Simulation summary

According to r2SCAN, trigonal CaSiTeO6 [No. 149] has an E_f of -2.31 eV atom⁻¹.

According to r2SCAN, cubic SrLa2O4 [No. 227] has an E_f of -3.41 eV atom⁻¹.

According to HSE06, Cu2HgSiTe2Se2 [C2] has an E_f of -0.32 eV atom⁻¹.

At the r2SCAN level, cubic KSrBiHfO6 [No. 216] shows an E_f of -2.45 eV atom⁻¹.